Simulation summary

[rev-vdW-DF2] CH3CN/CoAl(110) adsorption system (Al/Co-terminated, 14.3 Al/nm² preadsorbed), supercell area of 0.91 nm²: shortest C–Al bond length between adsorbate and surface = 2.07 Å, shortest N–Al bond length between adsorbate and surface = 1.88 Å, internal C-H bond length of the adsorbate = 1.10 Å, C–C bond length in the adsorbate = 1.50 Å, internal C-N bond length of the adsorbate = 1.31 Å